First-principles data

When monoclinic Co₂CuPtRu₂Si₆ (Pm, monoclinic) is calculated with r2SCAN meta-GGA, the formation enthalpy is -0.26 eV atom⁻¹.
When Pb4SbAsBr2 (I-4m2) (+4.5% biaxial strain in the (001) plane) is calculated with GGA-PBEsol, the energy relative to the unstrained structure is 35.35 meV per atom and the average in-plane normal stress (+ tensile, − compressive) is 3.698 GPa.
We ran HSE12 on GaSeF (P63mc) and found that its cell volume per atom is 15.8 A^3/atom.
We ran rev-vdW-DF2 on HfZrSnSe6 (P312) and found that its lowest zone-centre optic mode frequency (negative when imaginary) is 38.15 cm^-1.
When cubic K₂NaNF₆ (Fm3̄m, cubic) is calculated with r2SCAN+D3(BJ), the average electron effective mass is 1.51 m_0.
We ran DFT-LDA on tetragonal ordered Ga₀.₈Al₀.₂As (I4̄, tetragonal) and found that its longitudinal sound velocity vl (polycrystalline) is 5.136 km/s, its aggregate shear-wave velocity VS is 2.984 km/s and its elastic-constant Debye temperature TD is 350.5 K.
We ran GGA-PBEsol on cubic Pd₆Cu₂B (Fm3̄m, cubic) (ε_biax = +1% in the (001) plane) and found that its cell volume per atom is 13.6 A^3/atom.
When CuAlTe2 (Ama2) is calculated with r2SCAN meta-GGA (remark: doubtful: the gap is so narrow that the bands may be inverted), the average electron effective mass is 0.18 m_0.
When tetragonal Ir₃PdCu₂ (P4mm, tetragonal) is calculated with BLYP, the electronic DOS in a window of about ±0.2 eV centered on the Fermi energy is 1.060 states/eV per atom.
We ran r2SCAN meta-GGA on trigonal BeCd₅S₆ (P3m1, trigonal) and found that its formation enthalpy is -0.78 eV atom⁻¹.
When monoclinic La₆AgAuO₁₂ (C2/m, monoclinic) (ε_biax = -1.5% in the (001) plane) is calculated with GGA-PBEsol, the cell volume per atom is 14.9 A^3/atom.
We ran GGA-PBEsol on rhombohedral Mg₄NiPd₂Ag (R3̄m, rhombohedral) and found that its electronic DOS in a window of about ±0.2 eV centered on the Fermi energy is 0.425 states/eV per atom.
We ran GGA-PBEsol on tetragonal CrPt₂In (P4/mmm, tetragonal) (ε_biax = -2.4% in the (001) plane) and found that its maximum local spin moment is 3.413 Bohr magnetons, its energy relative to the unstrained structure is 14.05 meV per atom and its average in-plane normal stress (+ tensile, − compressive) is -6.030 GPa.
When orthorhombic Ti₃Nb₂Ru₃ (Cmmm, orthorhombic) (shear strain of +1.5% between the [010] and [100] directions) is calculated with r2SCAN meta-GGA, the electronic DOS in a window of about ±0.2 eV centered on the Fermi energy is 0.704 states/eV per atom, the energy relative to the unstrained structure is 0.661 meV per atom and the shear stress τ is 1.011 GPa.
When rhombohedral Y₂FeCo₃ (R3̄m, rhombohedral) is calculated with PET-OMat-S (machine-learned potential), the elastic modulus C44 is 32.79 GPa, the ν_VRH is 0.359, the longitudinal sound velocity vl (polycrystalline) is 4.376 km/s, the aggregate shear-wave velocity VS is 2.053 km/s and the elastic-constant Debye temperature TD is 276.3 K.
We ran HSE06@PBE on rhombohedral CsYCl₂Br₂ (R3m, rhombohedral) and found that its theoretical band gap is 5.55 eV.
When orthorhombic Ag₂SnS₂Te (Cmc2₁, orthorhombic) (under uniaxial strain of +1% in the [100] direction) is calculated with r2SCAN meta-GGA, the energy relative to the unstrained structure is 0.312 meV per atom and the axial stress under uniaxial loading (tensile positive) is 0.406 GPa.
We ran rVV10 on triclinic C₁₀H₈Br₂Cl₂N₂Pd (P1̄, triclinic) (remark: without LO-TO splitting) and found that its top zone-centre optical mode is 3137 cm^-1.
We ran PET-OMat-S (machine-learned potential) on tetragonal CrMnPd₆ (P4/mmm, tetragonal) and found that its polycrystalline shear modulus in the Voigt-Reuss-Hill approximation is 58.16 GPa, its modulus of elasticity (Hill average) is 151.5 GPa, its elastic modulus C11 is 169.3 GPa, its elastic modulus C12 is 106.5 GPa, its elastic modulus C13 is 106.2 GPa and its elastic modulus C33 is 173.1 GPa.
We ran r2SCAN+rVV10 on rhombohedral Mn₆Te₅S (R3, rhombohedral) (+1.6% uniaxial deformation along [112̄0], cell otherwise fixed) and found that its magnetic moment is 0.00 μ_B/atom.
We ran PBEsol+DMFT on güggenite (MgCu₂O₃) (shear strain of +4.5% between the [001] and [010] directions) and found that its largest long-lived d-shell local moment in the paramagnetic state is 0.857 Bohr magnetons and its maximum equal-time d-shell moment is 0.937 Bohr magnetons.
We ran HSE06 hybrid DFT on cubic Sc₄SiTe₃ (Pm3̄m, cubic) (remark: doubtful: it includes the strain energy of another functional's geometry) and found that its formation enthalpy is -1.13 eV atom⁻¹.
When trigonal NbV₃Se₆Te₂ (P3m1, trigonal) (constrained to the NbZr₃Se₆Te₂ lattice) is calculated with rev-vdW-DF2, the theoretical band gap is 0.00 eV.
When trigonal In₂Al₄As₅Sb (P3m1, trigonal) is calculated with PET-OMAD-S (machine-learned potential), the formation enthalpy is -0.28 eV atom⁻¹.